* hexagonal vanadium mononitride (P6̄m2), Ca diffusion by exchange with a vacancy, on V's site, paired with a vacancy of V, rich limits set by the pure elements or spontaneous vacancies, ignoring other compounds: r2SCAN meta-GGA (remark: this method missed its lab check; a structure wasn't relaxed in its final electronic state; diffusion in real samples may be far faster) V-rich activation energy for diffusion via equilibrium vacancies 6.37 eV, N-rich activation energy for diffusion via equilibrium vacancies 3.66 eV
* tetragonal niobium trialuminide (I4/mmm), vanadium on the Al site, the lowest of the inequivalent sites, rich limits set by the pure elements or spontaneous vacancies, ignoring other compounds: optB86b-vdW on r²SCAN geometries (remark: not checked against measurements) heat of solution of bulk vanadium at the Nb-rich limit 0.80 eV, heat of solution of bulk vanadium at the Al-rich limit 1.36 eV
* sapphire (aluminium oxide), Re on the Al site (Re_{Al}), net spin 1 μB at charge +3 and 2 μB at charge +2: DD-r²SCAN transition level ε(+2/+3) measured from the VBM 1.85 eV, transition level ε(+2/+3) measured down from the CBM 8.30 eV
* polar orthorhombic (Pca21) HfO2 with Mg on 3.12% of the cation sites and compensating vacancies on 1.56% of the O sites, (001) film at +2% biaxial strain, one quasi-random Hf31MgO63 cell, lowest unconstrained path found for polarization reversal in 32 formula units: DFT (PBEsol) (remark: not checked against measurements; the path passes a structure below both polar states; its saddle is one of uniform reversal) polarisation switching barrier 16.1 meV per formula unit
* monoclinic hafnium dioxide, W–Si complex (W_{Hf}–Si_{Hf}), net spin 2 μB at charge 0 and 1 μB at charge -1, in a metastable form at charge 0: HSE06 hybrid DFT (remark: may be a broken-symmetry spin state) total mass-weighted distortion ΔQ (0/-1) 1.45 amu^½ Å, largest single-atom relaxation between charge states 0 and -1 0.11 Å
* amorphous phase of Ta₂O₅, reaction Ta-O + H2S → Ta-SH + H-O of one molecule with one Ta-O bond, at one 1.9 Å bond picked as typical, with the attacked Ta bonded to 6 O, and the leaving O to 2 Ta at an angle of 141° to the bond: r²SCAN+rVV10 (remark: a learned potential made the glass; other bonds change too; the attacked bond doesn't fully break) zero-point correction to ETS, with the free gas and the empty glass as reference 0.05 eV, ΔZPE of reaction (vs. free molecule + bare glass) 0.20 eV
* Ge(100)-(2×1) with coadsorbed SH and H (one pair per dimer, all SH along one edge of the dimer row), band of the S-H stretch of SH bonded to Ge (mixed with the S-H stretch of weakly hydrogen-bonded SH bonded to Ge; 2 modes per cell) at the reacting site before the step S-H* + Hf(NMe2)4 → S-Hf(NMe2)3* + HNMe2, 1.3 nm² cell: rev-vdW-DF2 (remark: not checked against measurements) absolute IR intensity A per cell (E-field perpendicular to the surface) 0.0 km/mol
* α-cristobalite SiO₂(101) slab bearing 4.9 single silanols (≡Si-OH) per square nanometer of surface, band of the O-H stretch of weakly hydrogen-bonded OH bonded to Si (3 modes per cell) at the reacting site after the step O-SiMe3* + WF6 → O-WF5* + SiMe3F (earlier: SiMe3(NMe2) binds at O-H and loses NMe2 as HNMe2), 1.6 nm² cell: DFT (PBEsol) (remark: not checked against measurements; the product may have lower forms; rough, from few k-points) in-plane IR intensity per cell (x + y) 1200 km/mol
* aqueous-phase Si–N bond scission by F⁻/NH₄⁺ in the SiN_x model cluster Si(NH₂)F₂-N(SiH₃)₂, 3 further explicit waters, etchant at 1 mol/L, its parts already together, associative path: r²SCAN-D4/SMD//B3LYP-D4 (remark: this method missed its lab check; the vibrations don't confirm a saddle) first transition-state free energy referenced to the reactants at infinite separation (silicon–fluorine bond formation, 25 °C) 28.5 kJ/mol
* HZO (Pc), O–W complex (Oᵢ–W_{Hf}), polar orthorhombic phase, Hf and Zr in alternate (001) planes, charge -2, spin 1, about C1 symmetry, nucleus: O with 1 W at 2.01 Å, 1 Zr at 2.11 Å and 1 Hf at 2.15 Å, 2.01 Å from the atom with the most spin: HSE06 hybrid DFT ¹⁷O principal hyperfine coupling constant (smallest in magnitude) 2.16 MHz, ¹⁷O HFC principal value Aii (second largest in magnitude) -2.37 MHz, ¹⁷O HFC principal value Aii (greatest in magnitude) 6.23 MHz, core-polarization contribution to the ¹⁷O isotropic hyperfine coupling constant 1.57 MHz
* cubic copper (Fm3̄m), (100) cleavage through a layer of substitutional Ta on Cu sites, 3.92 Ta per nm² or 1 per 4 primitive cells of the plane, neutral cell, cut between atomic planes 1.79 Å apart: r2SCAN meta-GGA (remark: not checked against measurements) change in unrelaxed cleavage energy per Ta atom with respect to the pristine crystal 0.69 eV, theoretical cohesive strength for rigid-block separation 25.6 GPa, relative shift of the maximum traction from the pure-crystal value 8.7 %
* an extra Ca atom in hydrogenated amorphous silicon carbonitride (SiCN:H) with 21% H, Fermi level at mid-gap: HSE06 on r²SCAN geometries (remark: not checked against measurements; the glass is a bond-switching model; no lower charge was tried; the guest binds to a flaw of the glass in some cells) charge state with the lowest formation energy 0.00 e